DFT results

elemental silicon [Fd-3m, cubic], interstitial H at the Frank partial of vacancy type, Burgers vector 1/3⟨111⟩, line along ⟨110⟩, fault plane (111), core structure: 5/7 ring, with every atom fourfold, one defect per 15.4 Å of line | r²SCAN | nearest-neighbor distance of H at the dislocation core, charge state 0 1.50 angstrom | Löwdin charge on H at the dislocation core in charge state 0 -0.08 e | m_Hirshfeld(H) at the dislocation core, q = 0 0.02 Bohr magnetons | distance from the dislocation core center to the most stable site, q = 0 2.5 angstrom | excess Voronoi volume, in the undecorated dislocation core, of the lowest-energy site for defect charge 0 3.1 %
Zr [P63/mmc], interstitial H at the prismatic ⟨a⟩ edge dislocation, Burgers vector 1/3⟨11-20⟩, line along [0001], glide plane (1-100), one defect per 10.2 Å of line | GGA-PBEsol | shortest bond length of H at the dislocation core 2.03 angstrom | q_Löwdin(H) at the dislocation core -0.16 e | lowest-energy site to core center distance 3.6 angstrom | excess Voronoi volume of the lowest-energy site, evaluated in the undecorated dislocation core 4.2 %